amorphous SiO2 with 4.1 Si-CH3 per nm², N atom (in a molecule with no bond to the surface; bonded to C and N) of intact adsorbed 1,2,4-triazole, coverage 0.69 per nm² by HSE06 ΔSCF on r2SCAN+rVV10 geometries (remark: its lab check passed, but had no case like this; one small patch, and a learned potential made the glass) → binding energy E<sub>b</sub> of the nitrogen 1s level with respect to the vacuum level of the surface without adsorbates (calibrated to one measured line) 404.10 eV
TiN(001)/amorphous HfO<sub>2</sub>/TiN(001), N atom (bonded to 5 Ti at 2.05 to 2.14 Å; in the electrode's outer plane) in a stack by PBEsol ΔSCF on r2SCAN geometries (remark: atoms' shifts narrowly missed their lab check; one small model of the interface; the stack has a lower, rebuilt form) → N 1s core-level binding energy referenced to E<sub>F</sub> and calibrated against one experimental peak 396.90 eV, ΔE<sub>B</sub>(N 1s) relative to the mean line inside the electrode -0.46 eV, N 1s core-level shift in the initial-state approximation, referenced to the mean line inside the electrode -0.41 eV, core-hole screening contribution to the N 1s binding energy shift from the average line position inside the electrode -0.05 eV
clean GaN(10-10), surface N atom (bonded to H and 3 Ga; level with the adsorbate-free surface's top heavy atom) beside reacted HF (split into F (on Ga) and H (on N)), at a coverage of 1.01/nm² by r2SCAN ΔSCF on r2SCAN+rVV10 geometries (remark: its lab check passed, but had no case like this; other products may be lower) → binding energy E<sub>b</sub> of the nitrogen 1s level with respect to the vacuum level of the surface without adsorbates (calibrated to one measured line) 402.71 eV, N 1s BE shift from the substrate signal 0.92 eV, initial-state N 1s chemical shift referenced to the substrate signal 0.13 eV, final-state contribution to the N 1s core-level shift relative to the substrate peak 0.79 eV
clean AlN(10-10), surface N atom (bonded to 3 Al, and to Hf of the adsorbate; 0.2 Å above the adsorbate-free surface's top heavy atom) beside the adsorbed product of the step Hf(NMe2)4 → Hf(NMe2)3* + NMe2*, at a coverage of 1.08/nm² by r2SCAN ΔSCF on r2SCAN+rVV10 geometries (remark: its lab check passed, but had no case like this; the product may have lower forms) → binding energy E<sub>b</sub> of the nitrogen 1s level with respect to the vacuum level of the surface without adsorbates (calibrated to one measured line) 401.30 eV, N 1s BE shift from the substrate signal 0.20 eV, initial-state N 1s chemical shift referenced to the substrate signal 0.51 eV, final-state contribution to the N 1s core-level shift relative to the substrate peak -0.31 eV
amorphous HfO<sub>2</sub> with 6.7 OH groups/nm², N atom (in C8H25N4Zr; bonded to 2 C and Zr; one of 2 alike) of reacted Zr(NMe2)4 (turned into C8H25N4Zr (with H from the slab, on Hf and O)), at a coverage of 0.84/nm² by HSE06 ΔSCF on r2SCAN+rVV10 geometries (remark: its lab check passed, but had no case like this; one small patch, and a learned potential made the glass; other products may be lower) → binding energy E<sub>b</sub> of the nitrogen 1s level with respect to the vacuum level of the surface without adsorbates (calibrated to one measured line) 402.48 eV
β-Si3N4(0001) with 6.0 NH2 and 6.0 NH per nm², surface N atom (bonded to 2 H and Si, and to Si of the adsorbate; level with the adsorbate-free surface's top heavy atom) beside intact adsorbed SiH2I2, coverage 0.67 per nm² by HSE06 ΔSCF on r2SCAN+rVV10 geometries (remark: its lab check passed, but had no case like this) → binding energy E<sub>b</sub> of the nitrogen 1s level with respect to the vacuum level of the surface without adsorbates (calibrated to one measured line) 403.21 eV, N 1s BE shift from the substrate signal 2.78 eV
clean Si-Co-Si trilayer-terminated CoSi<sub>2</sub>(111), N atom (in C8H21N2Si; bonded to 2 C and Si, and to Si of the surface; one of 2 alike) of reacted SiH2(NEt2)2 (split into C8H21N2Si (on Co and Si) and H (on Co)), at a coverage of 0.91/nm² by r2SCAN ΔSCF on r2SCAN+rVV10 geometries (remark: its lab check passed, but had no case like this; other products may be lower) → N 1s core-level binding energy relative to E<sub>F</sub> (calibrated against one experimental peak) 399.35 eV
Mo(110), with half a layer of O in threefold hollows (2×1), N atom (bonded to H, C and N; donating an H bond to O) of intact adsorbed 1,2,4-triazole, coverage 0.89 per nm² by PBEsol ΔSCF on r2SCAN+rVV10 geometries (remark: its lab check passed, but had no case like this) → N 1s core-level binding energy relative to E<sub>F</sub> (calibrated against one experimental peak) 401.12 eV